First-principles data

gaseous TeH(SMe), name: hydrido(methanethiolato)tellurium / ωB97M-V//ωB97X-D3(BJ) / Te 5p share of the extra electron's orbital in the relaxed anion: 53 % / S 3p share of the extra electron's orbital in the relaxed anion: 40 % / root-mean-square radius of the extra electron's orbital in the relaxed anion: 2.4 Å
gaseous TeF3, name: tellurium trifluoride / ωB97M-V//ωB97X-D3(BJ) / Te 5p share of the extra electron's orbital in the relaxed anion: 82 % / F 2p share of the extra electron's orbital in the relaxed anion: 16 % / root-mean-square radius of the extra electron's orbital in the relaxed anion: 1.7 Å
gaseous TeMe2, name: dimethyltellurium / ωB97M-V//ωB97X-D3(BJ) (remark: the ion is at best metastable) / Te 5p share of the extra electron's orbital in the relaxed anion: 48 % / C 2p share of the extra electron's orbital in the relaxed anion: 35 % / C 2s share of the extra electron's orbital in the relaxed anion: 7 % / share of the extra electron's orbital in the relaxed anion that lies outside the free atoms' occupied shells: 8 % / root-mean-square radius of the extra electron's orbital in the relaxed anion: 2.5 Å
gaseous TeCl3, name: tellurium trichloride / ωB97M-V//ωB97X-D3(BJ) / Te 5p share of the extra electron's orbital in the relaxed anion: 74 % / Cl 3p share of the extra electron's orbital in the relaxed anion: 25 % / root-mean-square radius of the extra electron's orbital in the relaxed anion: 1.9 Å